crystal & space group & case & theory & remark & result \\
\hline
compacted amorphous SiO$_{2}$ & - & one CO molecule, at rest in the deepest energy well of a single cell, centered 2.99 Å from the closest atom of the undisturbed matrix, with a closest O–O contact of 2.91 Å & r²SCAN+rVV10 & the glass is a bond-switching model & guest harm. vib. freq. (highest, glass fixed) 2200 cm⁻¹; guest harm. vib. freq. (2nd highest, glass fixed) 190 cm⁻¹; 3rd highest guest harmonic frequency in the frozen-host approximation 130 cm⁻¹; 4th highest harmonic eigenfrequency of the guest with the glass immobilised 120 cm⁻¹; 5th highest harmonic eigenfrequency of the guest with the glass immobilised 110 cm⁻¹; 6th highest harmonic eigenfrequency of the guest with the glass immobilised 100 cm⁻¹ \\
a-InGaZnO$_{4}$ (cooling rate 3 K/ps) & - & O atom (bonded to 3 In and 1 Ga at 1.87 to 2.40 Å), defect-free quenched configuration #1 & HSE06 on r²SCAN geometries & such values missed their lab check; a learned potential made the glass; the sign means little, as η is near 1 & ¹⁷O quadrupolar coupling constant C_Q 2.23 MHz \\
isolated slab with 6 metal-atom layers built from bulk ferroelectric Pca21 Hf$_{0.5}$Zr$_{0.5}$O$_{2}$ in the (010) orientation & - & polar axis: c, ordering: alternate Hf and Zr planes, adsorbate loading per face: 4 H$_{2}$O per 27 Å² & r²SCAN+rVV10 & not checked against measurements & ΔE vs. bulk m-phase (P21/c) and free H$_{2}$O at 0 K -231.3 meV per cation; E$_{rel}$ of the parent crystal (reference: bulk monoclinic P21/c) 38.7 meV per cation \\
an adlayer of CN on Si-terminated tetragonal WSi2(112) & - & 1.24 nm² cell & r²SCAN+rVV10//rev-vdW-DF2 & not checked against measurements; the surface itself rearranges; at best metastable in rev-vdW-DF2; may be far too high, as forms that rebuild the surface were set aside & ΔE$_{f}$ per adsorbate at θ = 14.5 nm⁻² (ref. CH$_{4}$(g), NH$_{3}$(g), H$_{2}$(g)) 3.27 eV \\
gaseous tetrakis(isocyanato)silane (Si(NCO)4) & - & C atom (bonded to O and N; one of 4 alike), one molecule in free space & HSE06 ΔSCF on r²SCAN+rVV10 geometries & - & C 1s core-electron binding energy (CEBE) relative to vacuum after calibration to a single measured line 295.97 eV; C 1s CLS relative to C coordinated to 4 H in an isolated CH$_{4}$ molecule 5.13 eV \\
Ag & Fm$\bar{3}$m & freestanding 3.05 nm (110) film, 21 monolayers, 300 K, transport along [1$\bar{1}$0] & r²SCAN & not checked against measurements & G$_{ball}$/W 36.1 G₀/nm; ballistic conductance per unit area 0.918 ×10¹⁵ S/m²; conductance per unit cross section relative to bulk in the ballistic limit 1.01; ratio of electrical conductivity to that of the bulk for a common constant relaxation time 0.985 \\
thermal AB-cycle ALD of NiSi$_{2}$ (A = Ni(CO)$_{4}$, B = Si$_{2}$H$_{6}$) on Si-terminated NiSi$_{2}$(111) & - & doses: 10 Pa for 2 s then 100 Pa for 10 s, with 5 s purges & a mean-field microkinetic model on rev-vdW-DF2 (worse than guessing on published processes) & this model missed its lab check; growth from the precursor alone may be false; the model has no sink for the precursor's carbon, so any that stays limits growth; rests on which adsorbates are assumed to crowd each other & T$_{min}$ of the ALD window (scan range 50–400 °C) 200 °C \\
GeH$_{4}$ + CH$_{3}$OH → GeH$_{3}$OCH$_{3}$ + H$_{2}$ (gas-phase protonolysis) & - & - & PBE0-D3(BJ)//ωB97X-D3(BJ) & the same calculation in ωB97M-V missed its lab check on activation energies & enthalpy barrier at 298 K with respect to the free reactants on the singlet potential energy surface 165.1 kJ mol⁻¹ \\
antipolar orthorhombic (Pbca) Hf0.5Zr0.5O2 with Pb on 3.12% of the cation sites and compensating vacancies on 1.56% of the O sites & - & stress-free, one quasi-random Zr16Hf15PbO63 cell & r²SCAN+rVV10 & - & effective coordination of Pb atoms 6.1; mean bond length at Pb sites 2.433 angstrom; effective coordination of Hf atoms 6.7; mean bond length at Hf sites 2.129 angstrom; effective coordination of Zr atoms 6.7; mean bond length at Zr sites 2.148 angstrom \\
gas-phase reaction MoHF4 → MoF3 + HF & - & - & PBE0-D3(BJ) & not checked against measurements; the products need a change of spin & one-step activation enthalpy at 298 K 152.5 kJ mol⁻¹; entropy of activation at 298 K and 1 bar (one step) 9 J/(mol K) \\
Si & - & N–Al complex (N$_{\mathrm{Si}}$–Al$_{\mathrm{Si}}$), charge -1, spin 1/2, about Cs symmetry, nucleus: Al with 1 N at 1.95 Å and 3 Si at 2.45 to 2.50 Å, part of the defect, 3.67 Å from the atom with the most spin & HSE & - & ²⁷Al C$_{Q}$ -3.07 MHz; asymmetry parameter η 0.23; site spin magnetisation (Voronoi-cell integration) 0.011 electrons; s-orbital spin population in the atom's PAW sphere -0.001 electrons; d-projected spin magnetization within the atom's PAW sphere 0.001 electrons \\
amorphous In-Zn oxide (In:Zn = 1:3) & - & Zn atom (bonded to 4 O; 2.74 Å from the defect) at interstitial H (charge +1; as a hydroxyl; nearest metals Zn at 2.1 Å, Zn at 2.4 Å, In at 2.6 Å, In at 2.7 Å and Zn at 2.7 Å) & r²SCAN & such values missed their lab check; a learned potential made the glass; includes a lasting rearrangement of the glass & ⁶⁷Zn quadrupole coupling constant (C_Q) 24.5 MHz; electric field gradient asymmetry parameter 0.67 \\